| compound | symmetry | system | method | theoretical bandgap energy [eV] |
|---|---|---|---|---|
| monoclinic FeCr2S4 | C2/m | under an applied pressure of 3 GPa | hybrid DFT (HSE06) | 0.0 |